First-principles data

Q: What does PBEsol ΔSCF on r2SCAN+rVV10 geometries give for a Cl atom (bonded to Al and 2 Ni of the surface) of reacted WCl6 (split into Cl4W (on Al and Ni) and 2 × Cl (on Al and Ni)) on bare NiAl(110) (coverage 1.08 per nm²) (remark: not checked against measurements; other products may be lower)?
A: The core-level Cl 2p3/2 binding-energy shift (relative to Cl bonded to W in gaseous WCl6, after adding the adsorbate-free surface's work function) is -1.81 eV.

Q: What does r2SCAN ΔSCF on r2SCAN+rVV10 geometries give for a Cl atom (bonded to 3 Ru of the surface) of the adsorbed product of the step MoCl5 → MoCl4* + Cl* on Ru(0001) (clean surface) (areal coverage of 0.99 per square nanometer) (remark: not checked against measurements; the product may have lower forms)?
A: The core-level Cl 2p3/2 binding-energy shift (relative to Cl bonded to H in gaseous HCl, after adding the adsorbate-free surface's work function) is -3.58 eV, the initial-state part of the Cl 2p3/2 shift (relative to Cl bonded to H in gaseous HCl, after adding the adsorbate-free surface's work function) is 0.90 eV and the final-state (screening) part of the Cl 2p3/2 shift (relative to Cl bonded to H in gaseous HCl, after adding the adsorbate-free surface's work function) is -4.48 eV.